Calculated properties

Q: What does r2SCAN give for brownmillerite Sr2In2O5 (Ima2, orthorhombic) ((100)-plane biaxial strain: +1.6%)?
A: The effective mass of electrons is 0.31 m₀.

Task: estimate the LDA result for an atomically thin sheet of Cl1 F1 Pb1.
Answer: effective mass of electrons 0.56 m₀

Task: estimate the HSE06+D3 result for At1 Br2 I1 (Cmc2_1, orthorhombic) (remark: doubtful: it relaxed to a cell whose proportions differ from the given one's by over 8%).
Answer: effective mass of electrons 0.89 m₀

Q: What does PBEsol+D3(BJ) give for CH4As2Te (P2_1/c, monoclinic)?
A: The effective mass of electrons is 0.95 m₀.

Task: estimate the r2SCAN result for Li1 Lu1 Rh1 Sb1 (F-43m, cubic) (in the unit cell of LiScRhSb).
Answer: effective mass of electrons 0.37 m₀

Task: estimate the r2SCAN result for Mg5 S1 Se1 Te3 (R3m, rhombohedral) (uniaxial strain ε = -2.4% along [1-100]).
Answer: effective mass of electrons 0.24 m₀

Q: What does BLYP give for Ca1 Cl6 Na1 Sb1 (P312, trigonal)?
A: The effective mass of electrons is 1.40 m₀.

Task: estimate the LDA result for K2CdH4 (I4/mmm).
Answer: effective mass of electrons 0.35 m₀

Q: What does r2SCAN give for Ba1 H1 Na1 O1 (P4/nmm, tetragonal)?
A: The effective mass of electrons is 0.54 m₀.

Q: What does TASK give for spinel ZnGa2O4 ((001)-plane biaxial strain: +1.5%)?
A: The effective mass of electrons is 0.29 m₀.

Q: What does HSE06+D3 give for C18H16Cl2N4O2S2 (P-1, triclinic)?
A: The effective mass of electrons is 2.75 m₀.

Task: estimate the r²SCAN+D4+SOC result for C14H9I (Pnma, orthorhombic) (pressurized to 1.5 GPa) (remark: doubtful).
Answer: effective mass of electrons 1.70 m₀

Q: What does PBEsol give for Li1 O4 Sc1 Zn2 (Aem2, orthorhombic)?
A: The effective mass of electrons is 0.48 m₀.

Q: What does TASK give for Te2 W1 (P-6m2, hexagonal) ((0001)-plane biaxial strain: -1%) (remark: doubtful)?
A: The effective mass of electrons is 0.48 m₀.

Task: estimate the PBEsol result for Ag1 C2 N3 (Pnma, orthorhombic) (pressurized to 4 GPa).
Answer: effective mass of electrons 0.63 m₀

Task: estimate the r2SCAN result for β-quartz-type AlPO4 ((0001)-plane biaxial strain: -1%).
Answer: effective mass of electrons 0.54 m₀

Task: estimate the PBEsol result for Zn6SSe2Te3 (Pm).
Answer: effective mass of electrons 0.10 m₀

Task: estimate the r2SCAN result for Au1 Ba2 F1 O2 (R-3m, rhombohedral).
Answer: effective mass of electrons 0.73 m₀

Q: What does HSEsol give for C4H10Br2CuN10 (P-1, triclinic) (pressurized to 4 GPa) (remark: doubtful)?
A: The effective mass of electrons is 5.32 m₀.

Task: estimate the r²SCAN+rVV10 result for C6H8Br2N2Ni (P2/c, monoclinic) (in the unit cell of C6H8Cl2N2Ni).
Answer: effective mass of electrons 1.81 m₀

Q: What does HSE06 give for CsRbNaAs (P63mc) (at 4 GPa)?
A: The effective mass of electrons is 0.19 m₀.

Q: What does r2SCAN give for Pb4 Sn3 Te7 (R3m, rhombohedral) (remark: doubtful)?
A: The effective mass of electrons is 0.15 m₀.

Q: What does PBEsol give for Ag4 Ba2 S5 Se1 Sn2 Te2 (P1, triclinic)?
A: The effective mass of electrons is 0.27 m₀.

Task: estimate the rVV10 result for C30H18 (P2_1/c, monoclinic) (pressurized to 2 GPa) (remark: doubtful).
Answer: effective mass of electrons 1.77 m₀